We ran WC on monoclinic Al2GaInAsP2Sb [No. 6] (+2.25% [001]/[010] shear strain) and found that its computed band gap Eg is 0.24 eV.

When trigonal ReSnS3Se [No. 156] is calculated with PBE+D3(BJ), the volume per atom is 20.2 Å^3/atom.